* Na<sub>2</sub>LiBiBr<sub>6</sub> in R3, no. 146: r²SCAN+rVV10 ΔH<sub>f</sub> -1.4 eV atom⁻¹
* Y<sub>3</sub>Mg<sub>4</sub>S<sub>8</sub> in C2/m, no. 12: DFT-r2SCAN C<sub>46</sub> 0.4 GPa